First-principles data

[hybrid DFT (HSE06)] hexagonal germania, P_Ge–Al_Ge complex, charge +1, spin 1/2, about C1 symmetry, nucleus: Ge with 4 O at 1.72 to 1.83 Å, 1.83 Å from the atom with the most spin (remark: HSE06, which gave the structure, may spread the hole too far; the isotropic part lacks core polarization): isotropic ⁷³Ge hyperfine coupling a = 13.2 MHz, axial ⁷³Ge hyperfine coupling b (A∥ = a + 2b) = 0.37 MHz